At the DFT (PBEsol) level, Ba5S4Se in C2/m shows a reciprocal of the direction-averaged inverse hole effective mass of 0.552 m_e, a shear modulus (VRH average) of 25.25 GPa, a Hill-averaged Young's modulus of 63.82 GPa, a Voigt-Reuss-Hill Poisson ratio ν_VRH of 0.264 and a polycrystalline longitudinal elastic wave velocity vl of 4.144 km/s. At the vdW-DF-C09 level, TiVMoRuN2 in #5 (remark: doubtful: it includes the strain energy of another functional's geometry) shows a mixing energy relative to Ti2MoRuN2 and V2MoRuN2 in the Imm2 structure of -6.627 meV per atom. At the r2SCAN meta-GGA level, Sr2Zn2In2GaPb3 in #5 shows a V/N of 27.5 Å3/atom. According to r2SCAN meta-GGA, NbMo3 in #123 has a compression modulus of 248 GPa. According to DFT (PBEsol), Ti3Ta2NbMn3Ru3 in #35 has a V/N of 14.0 Å3/atom. At the r2SCAN meta-GGA level, Cd2Hg2ZnS5 in #8 shows an E_form of -0.61 eV/atom. According to DFT (PBEsol), Pb3CdS2Se2 in #160 (-4.5% uniaxial strain along [11-20], other dimensions held) has a strain-induced change in total energy of 16.34 meV per atom and a σ (uniaxial, tension positive) of -4.857 GPa. At the SevenNet-l3i5 (machine-learned potential) level, Zr2Fe2Al in #71 (+3% uniaxial strain along [100]) shows a strain-induced change in total energy of 5.151 meV per atom and a σ (uniaxial, tension positive) of 3.554 GPa. According to HSE12s, Ti3WAl2 in P4/mmm has a calculated bandgap of 0.00 eV. According to TM, NiCuIn in #74 (on the lattice of NiAuIn) has an average DOS within approximately ±0.2 eV of the Fermi level of 0.460 states/eV per atom and a highest spin moment of any atom of 0.000 μB. According to r2SCAN meta-GGA, Mg2Cu2SnSb in #115 has an average DOS within approximately ±0.4 eV of the Fermi level of 0.240 states/eV per atom. At the DFT (PBEsol) level, Ga2AlB3N2P4 in #8 (+0.75% biaxial strain in the (001) plane) shows a strain-induced change in total energy of 1.259 meV per atom and an average in-plane stress (σxx + σyy)/2 (tensile > 0) of 2.037 GPa.